Computed values

1. the reaction MoCp2Cl2* + B* → MoCp2Cl* + BCl* on Mo(110): harmonic transition-state theory on r²SCAN+rVV10//rev-vdW-DF2 (remark: the same calculation in rev-vdW-DF2 missed its lab check on barriers; the barrier may be far too high, as the path may not begin at the reactant's lowest pose) log10 of the forward rate constant in s⁻¹ (200 °C, per site at unit coverages) -4.7, log10 of the forward rate constant in s⁻¹ (300 °C, per site at unit coverages) -1.6, log10 of the forward rate constant in s⁻¹ (400 °C, per site at unit coverages) 0.6
2. gaseous Ru(vtms)(CO)4, name: tetracarbonyl(vinyltrimethylsilane)ruthenium: binary-encounter-Bethe (BEB) theory on G0W0 levels//ωB97X-D3(BJ) (remark: not checked against measurements) total electron-impact ionization cross section at 10 eV 0.582 Å², total electron-impact ionization cross section at 12 eV 2.12 Å², total electron-impact ionization cross section at 15 eV 5.22 Å², total electron-impact ionization cross section at 20 eV 12.8 Å², total electron-impact ionization cross section at 30 eV 24.4 Å², total electron-impact ionization cross section at 50 eV 33.9 Å²